Calculated properties

[HSE03] SrCaN4 [No. 5], +2% uniaxial strain parallel to [010]: cell volume per atom = 14 Å³ per atom
[HSE06 hybrid DFT] MnNiCu2 [No. 119]: cell volume per atom = 12 Å³ per atom
[rSCAN] L12 LaPb3 [Pm-3m]: density of electronic states g(E) within roughly 0.4 eV on either side of the Fermi level = 0.568 states/eV per atom
[DFT (PBEsol)] TaAg2Al3 [No. 99]: density of electronic states g(E) within roughly 0.2 eV on either side of the Fermi level = 0.428 states/eV per atom, directionally averaged bare plasma frequency = 5.050 eV, ħω_p,ab = 5.541 eV, c-axis Drude plasma frequency = 3.885 eV, directionally averaged resistivity–mean free path product = 12.41 10⁻¹⁶ Ω m², ab-plane ρ × λ = 10.65 10⁻¹⁶ Ω m²
[r2SCAN meta-GGA] InGa5As6 [No. 157], -3% uniaxial strain parallel to [11-20]: cell volume per atom = 23 Å³ per atom
[HISS] ZrVBr6 [P-31m], at 3 GPa: theoretical E_gap = 2.9 eV
[SevenNet-l3i5 (machine-learned potential)] MgPdNiIn [F-43m]: cell volume per atom = 16 Å³ per atom
[PET-OMat-S (machine-learned potential)] YScPdAg [No. 38] (remark: without LO-TO splitting): highest Γ-point phonon frequency = 202 cm-1
[r2SCAN meta-GGA] Zn3Te2Cl2 [No. 199]: theoretical density = 4.718 g/cm^3, mean nearest-neighbor separation = 2.554 Å, unit cell dimension a = 9.026 Å, mean Zn-site bond distance (CN = 4) = 2.556 Å
[r2SCAN+D3(BJ)] Rb2LuScS4 [No. 164]: theoretical min. direct gap = 2.836 eV
[SOGGA] Ba2Ca8ZnCd [No. 139]: E_f = -0.1 eV per atom
[HISS] Hf2MoC3 [C2/m]: theoretical E_gap = 0.0 eV
[r2SCAN+rVV10] Cs2CrF5 [No. 123]: E_f = -3.2 eV per atom
[DFT (PBEsol)] BaSe2S [No. 113], -3% uniaxial strain parallel to [100] (remark: without LO-TO splitting): highest Γ-point phonon frequency = 356 cm-1
[GAM] TiNbCu4 [No. 71]: theoretical E_gap = 0.0 eV
[SevenNet-l3i5 (machine-learned potential)] Ga4AlP2As3 [No. 160]: C44 = 29.61 GPa, Poisson's ratio νH in the Hill approximation = 0.282, empirical-model Hv = 5.092 GPa, polycrystalline longitudinal sound velocity = 5.031 km s⁻¹, aggregate shear-wave velocity VS = 2.770 km s⁻¹, Debye temperature derived from elastic moduli = 326.1 K
[PET-MAD-S 1.6 (machine-learned potential)] Mg4SiGe3N8 [No. 1]: polycrystalline shear modulus in the Voigt-Reuss-Hill approximation = 97.43 GPa, Hill Young's modulus EH = 243.4 GPa, maximum zone-centre vibrational frequency of the computational cell = 851.9 cm-1, excess enthalpy over a mechanical mixture of Pna21 MgSiN2 and Pna21 MgGeN2 = 2.372 meV per atom, Poisson's ratio νH in the Hill approximation = 0.249, polycrystalline longitudinal sound velocity = 8.411 km s⁻¹
[SevenNet-0+D3(BJ) (machine-learned potential)] Zr2N2O [I4/mmm]: B0 = 132 GPa
[r2SCAN meta-GGA] SrIn2O4 [P21/m]: maximum zone-centre vibrational frequency of the computational cell = 587.0 cm-1
[rVV10] SnS2 [No. 72]: cell volume per atom = 29 Å³ per atom
[HSE06 hybrid DFT] Ba4MgS5 [No. 166]: Debye temperature derived from elastic moduli = 235.9 K
[r2SCAN meta-GGA] InAlSb2 [P4/mmm] (remark: doubtful: it relaxed to a cell whose proportions differ from the given one's by over 8%): ab-plane ρ × λ = 9.025 10⁻¹⁶ Ω m², ρ × λ parallel to the c axis = 13.97 10⁻¹⁶ Ω m²
[MS0] ScNb4Cu [P4/mmm]: cell volume per atom = 18 Å³ per atom
[HSEsol] Pt2Se3Te [P3m1]: density of electronic states g(E) within roughly 0.2 eV on either side of the Fermi level = 0.193 states/eV per atom
[DFT (PBEsol)] HfMoGe4 [No. 12]: B0 = 145 GPa
[DFT (PBEsol)] Ag2SiS3 [No. 9], -3% strain along the [010] axis, no transverse cell relaxation: static dielectric constant = 10
[r2SCAN meta-GGA] CaGa4 [No. 139]: theoretical density = 5.338 g/cm^3, mean nearest-neighbor separation = 2.674 Å, unit cell dimension a = 4.322 Å, mean Ca-site bond distance (CN = 16) = 3.358 Å; vs measured: a = 4.365, c = 10.65 Å (BaAl4 type)
[optB88-vdW] NbWMoS6 [No. 8]: density of electronic states g(E) within roughly 0.4 eV on either side of the Fermi level = 0.330 states/eV per atom
[PET-MAD-S 1.6+D3(BJ) (machine-learned potential)] Sb2S2Se [No. 166], (0001) biaxial strain, ε∥ = -2.25%, ε⊥ = 0: energy difference ΔE with respect to the unstrained lattice = 8.328 meV per atom, average in-plane stress (tensile positive) = -2.515 GPa
[Stillinger-Weber (force field)] Cd2Zn4S5Se [No. 160]: C44 = 29.50 GPa, Poisson's ratio νH in the Hill approximation = 0.309, polycrystalline longitudinal sound velocity = 5.261 km s⁻¹, aggregate shear-wave velocity VS = 2.765 km s⁻¹, Debye temperature derived from elastic moduli = 329.4 K
[DFT (PBEsol)] Cd6S2Te3Se [No. 1] (remark: without LO-TO splitting): highest Γ-point phonon frequency = 267 cm-1
[HSE06 hybrid DFT] MnPd2Ga [No. 225]: softest optical mode frequency at q = 0 (negative if unstable) = 115.0 cm-1